Simulation summary

* cubic copper in Fm-3m, cubic, defect pair of the H interstitial and the vacancy (Hᵢ–V_Cu): RPBE (remark: not checked against measurements) formation energy relative to that of H's most stable site 0.79 eV